Q: What does PBEsol on HSE06 geometries give for an Y_Ge center in tetragonal germania (charge +1, spin 1, about C2v symmetry, nucleus: Ge with 6 O at 1.79 to 1.94 Å, 1.94 Å from the atom with the most spin, mean of 2 alike) (remark: not a gapped ground state in this method; the isotropic part lacks core polarization)?
A: The isotropic ⁷³Ge hyperfine coupling a is 3.96 MHz and the axial ⁷³Ge hyperfine coupling b (A∥ = a + 2b) is 0.07 MHz.

Q: What does DFT-HSE06 give for Pd on Si's site in zinc-blende SiGe (F-43m) (an ordered alloy, charge -1, spin 1/2, about C1 symmetry, nucleus: Ge with 4 Si at 2.40 Å, 5.96 Å from the atom with the most spin) (remark: not the lowest state that a search found; the ground state is unsure; sensitive to the k-mesh; the isotropic part lacks core polarization)?
A: The isotropic ⁷³Ge hyperfine coupling a is -14.8 MHz and the axial ⁷³Ge hyperfine coupling b (A∥ = a + 2b) is -1.52 MHz.